DFT results

Ba₈SrCa₇Mo₈F₅₆ (No. 1), (021̄)-oriented surface
functional: r2SCAN+U
E_surf: 0.54 J/m^2

ZnGaAlSe4 (I-4), (103) surface
functional: r2SCAN
E_surf: 0.56 J/m^2

ScNi3Si2 (C2/m), (11-3) surface
functional: r2SCAN
E_surf: 1.80 J/m^2

Y2Ir2Ga (C2/c), (101) surface
functional: r2SCAN
E_surf: 1.30 J/m^2